DFT results

beta-bismuth orthoniobate | r2SCAN | bulk modulus B 88 GPa
TaVFe2 in P4/mmm, #123 | r2SCAN | logarithmic volume derivative of the magnetic moment 3.22 | bulk modulus B 142 GPa